Crystal	Case	Method	Remark	Result
a-Si3N4 slab terminated by NH2 (4.3 nm⁻²) and NH (4.3 nm⁻²)	MoCl5 adsorbed on a full inhibitor layer of dichlorodimethylsilane (bound by SiMe2Cl2 + H* → SiC2H6Cl* + HCl; 2.6 per nm²), 1.16 nm² slab cell, gas phase at 10 Pa	transition-state theory on r2SCAN+rVV10	not checked against measurements; its electronic state is in doubt; one patch of a glass that a learned potential made; the slab has a lower form; with estimated vibrations	base-10 logarithm of the equilibrium fractional coverage of the intact adsorbate at 400 °C, without reactions -9.0
bare Cu(111)	Hf(NO3)4 adsorbed on a full inhibitor layer of acetic acid (bound by AcOH → C2H3O2* + ½ H2; 6.7 per nm²), less one molecule per cell,, 1.48 nm² cell, gas at 10 Pa	transition-state theory on r2SCAN+rVV10	not checked against measurements; with estimated vibrations	base-10 logarithm of the equilibrium fractional coverage of the intact adsorbate at 250 °C, without reactions -6.3
OH-terminated amorphous SiO2 (4.1 OH nm⁻²)	tetrakis(dimethylamido)hafnium adsorbed on a full inhibitor layer of (3-aminopropyl)triethoxysilane (bound by APTES + H* → SiC7H18NO2* + C2H6O; 1.4 per nm²), 1.45 nm² slab cell, gas phase at 10 Pa	transition-state theory on rev-vdW-DF2//r2SCAN+rVV10	not checked against measurements; one patch of a glass that a learned potential made; the slab has a lower form; with estimated vibrations	base-10 logarithm of the equilibrium fractional coverage of the intact adsorbate at 250 °C, without reactions -10.4
Ru (0001), bare	tricarbonyl(trimethylenemethane)ruthenium adsorbed on a full inhibitor layer of benzaldehyde (bound by benzaldehyde → C7H5O* + ½ H2; 2.5 per nm²), 1.57 nm² slab cell, gas phase at 10 Pa	transition-state theory on rev-vdW-DF2//r2SCAN+rVV10	not checked against measurements; with estimated vibrations	base-10 logarithm of the equilibrium fractional coverage of the intact adsorbate at 250 °C, without reactions -8.6
clean TiN(100)	WCl5 adsorbed on a full inhibitor layer of acetylacetone (enol) (bound by Hacac → C5H7O2* + ½ H2; 3.4 per nm²), less one molecule per cell,, 1.78 nm² slab cell, gas phase at 10 Pa	transition-state theory on optB88-vdW//r2SCAN+rVV10	not checked against measurements; with estimated vibrations	base-10 logarithm of the equilibrium fractional coverage of the intact adsorbate at 400 °C, without reactions 0.0
OH-terminated amorphous HfO2 (6.7 OH nm⁻²)	tricarbonyl(trimethylenemethane)ruthenium adsorbed on a full inhibitor layer of butanethiol (bound by BuSH + OH* → C4H9S* + H2O; 3.3 per nm²), 1.19 nm² slab cell, gas phase at 10 Pa	transition-state theory on optB88-vdW//r2SCAN+rVV10	not checked against measurements; one patch of a glass that a learned potential made; with estimated vibrations	base-10 logarithm of the equilibrium fractional coverage of the intact adsorbate at 250 °C, without reactions -6.4
OH-terminated amorphous Al2O3 (7.2 OH nm⁻²)	MoO2Cl2 adsorbed on a full inhibitor layer of tris(dimethylamino)(methyl)silane (bound by SiMe(NMe2)3 + H* → SiC5H15N2* + C2H7N; 1.8 per nm²), 1.11 nm² slab cell, gas phase at 10 Pa	transition-state theory on optB88-vdW//r2SCAN+rVV10	not checked against measurements; one patch of a glass that a learned potential made; the slab has a lower form; with estimated vibrations	base-10 logarithm of the equilibrium fractional coverage of the intact adsorbate at 400 °C, without reactions -4.6
Mo (110), bare	bis(tert-butylimido)bis(dimethylamido)molybdenum adsorbed on a full inhibitor layer of butylphosphonic acid (bound by BuPO3H2 → PC4H10O3* + ½ H2; 5.9 per nm²), 1.54 nm² slab cell, gas phase at 10 Pa	transition-state theory on r2SCAN+rVV10	not checked against measurements; with estimated vibrations	base-10 logarithm of the equilibrium fractional coverage of the intact adsorbate at 250 °C, without reactions -10.7
AlN(0001) with 3/4 ML NH2 and 1/4 ML NH3 on the top-layer Al atoms	MoO2Cl2 adsorbed, 1.00 nm² slab cell, gas phase at 10 Pa	transition-state theory on ωB97M-V//r2SCAN+rVV10	not checked against measurements; includes a surface proton's move; the polar slab has an unscreened field	base-10 logarithm of the equilibrium fractional coverage of the intact adsorbate at 250 °C, without reactions -9.5
Cu2O(100) with a bridging OH density of 5.6 nm⁻², as a model of the native oxide on Cu	HfI4 adsorbed, 1.43 nm² slab cell, gas phase at 10 Pa	transition-state theory on HSE06-D3(BJ)//r2SCAN+rVV10	not checked against measurements; includes a rearrangement of the surface	base-10 logarithm of the equilibrium fractional coverage of the intact adsorbate at 250 °C, without reactions 0.0
bare W(110)	(cyclopentadienyl)tris(dimethylamido)hafnium adsorbed on a full inhibitor layer of HCOOH (bound by HCOOH → CHO2* + ½ H2; 7.4 per nm²), 1.48 nm² cell, gas at 10 Pa	transition-state theory on optB88-vdW//r2SCAN+rVV10	not checked against measurements; with estimated vibrations	base-10 logarithm of the equilibrium fractional coverage of the intact adsorbate at 250 °C, without reactions -9.6
amorphous TiO2 with 4.1 OH per nm²	tricarbonyl(trimethylenemethane)ruthenium adsorbed on a full inhibitor layer of aniline (bound by aniline + OH* → C6H6N* + H2O; 2.7 per nm²), less one molecule per cell,, 1.46 nm² cell, gas at 10 Pa	transition-state theory on HSE06-D3(BJ)//r2SCAN+rVV10	not checked against measurements; one patch of a glass that a learned potential made; with estimated vibrations	base-10 logarithm of the equilibrium fractional coverage of the intact adsorbate at 250 °C, without reactions -6.3
OH-terminated amorphous Ta2O5 (4.7 OH nm⁻²)	MoOCl4 adsorbed, 1.27 nm² slab cell, gas phase at 10 Pa	transition-state theory on rev-vdW-DF2//r2SCAN+rVV10	not checked against measurements; includes a surface proton's move; one patch of a glass that a learned potential made; the slab has a lower form	base-10 logarithm of the equilibrium fractional coverage of the intact adsorbate at 250 °C, without reactions -0.5
H-capped silicon (100)-(2×1) surface, one H on each atom of the dimers	(cyclopentadienyl)tris(dimethylamido)hafnium adsorbed, 1.18 nm² slab cell, gas phase at 10 Pa	transition-state theory on r2SCAN+rVV10	not checked against measurements	base-10 logarithm of the equilibrium fractional coverage of the intact adsorbate at 250 °C, without reactions -9.5
bare TiC(100)	H2 adsorbed, 1.21 nm² cell, gas at 10 Pa	transition-state theory on optB88-vdW//r2SCAN+rVV10	not checked against measurements	base-10 logarithm of the equilibrium fractional coverage of the intact adsorbate at 250 °C, without reactions -8.6
a-Si2N2O with NH2, OH and NH surface densities of 1.7, 3.4 and 3.4 nm⁻²	aniline adsorbed, 1.18 nm² slab cell, gas phase at 10 Pa	transition-state theory on rev-vdW-DF2//r2SCAN+rVV10	not checked against measurements; one patch of a glass that a learned potential made; the slab has a lower form	base-10 logarithm of the equilibrium fractional coverage of the intact adsorbate at 250 °C, without reactions -6.7